crystal, space group, case, method, computed energy gap between occupied and unoccupied states [eV]
monoclinic ordered Ge2.5Si2.5C, Pm, "Sb_Ge (site 2 of 5), substituted fraction x = 1/20", DFT (PBEsol), 0.000